Sn4Ba3P6 (P2_1/m, monoclinic); r²SCAN + SOC; SOC-corrected r2SCAN band gap: 0.92 eV
ZrF4·3H2O (P2_1/c, monoclinic); r²SCAN + SOC; SOC-corrected r2SCAN band gap: 5.98 eV
Rb3Cd2SnF9 (P-3m1); r²SCAN + SOC; SOC-corrected r2SCAN band gap: 2.51 eV
C6H5NO7PbS (P-1); r²SCAN + SOC; SOC-corrected r2SCAN band gap: 2.18 eV
Bi3NF6 (Pbcm, orthorhombic); r²SCAN + SOC; SOC-corrected r2SCAN band gap: 2.94 eV
ordered K0.75Na0.25Te (Immm, orthorhombic); r²SCAN + SOC; SOC-corrected r2SCAN band gap: 0.13 eV
ZnB2F8 (C2/c, monoclinic); r²SCAN + SOC; SOC-corrected r2SCAN band gap: 7.18 eV
NiS2 (R-3m); r²SCAN + SOC; SOC-corrected r2SCAN band gap: 0.14 eV; vs experiment: NiS2 (Pa-3): band gap = 0.27 eV
YLu15O24 (C2, monoclinic); r²SCAN + SOC; SOC-corrected r2SCAN band gap: 3.91 eV
Th(HSO4)2(SO4) (P-1); r²SCAN + SOC; SOC-corrected r2SCAN band gap: 5.08 eV
VCa6N5 (P6_3/mcm, hexagonal); r²SCAN + SOC; SOC-corrected r2SCAN band gap: 1.45 eV
C20H34N4O4S2 (P-1, triclinic); r²SCAN + SOC; SOC-corrected r2SCAN band gap: 3.36 eV